Compound; Symmetry; Functional; Remark; Energy relative to the composition-weighted average of Ag₂InSbSe₄ and Ag₂InAsSe₄ in their Aem2 forms [meV/atom]
monoclinic Ag₄In₂SbAsSe₈; Cm, #8; r²SCANh; doubtful: it includes the strain energy of another functional's geometry; 1.313